Computed values

compound & symmetry & system & theory & result \\
\hline
Sr2Ni2SnSi3 & Cm & +0.75% uniaxial strain along [100] & HSE06 & density of electronic states g(E) within roughly 0.4 eV on either side of the Fermi level 0.321 states/eV per atom; strain-induced change in total energy 0.403 meV atom⁻¹; tension-positive uniaxial stress 0.850 GPa \\
Pd2AlSn & P21/c & - & BLYP & density of electronic states g(E) within roughly 0.4 eV on either side of the Fermi level 0.294 states/eV per atom \\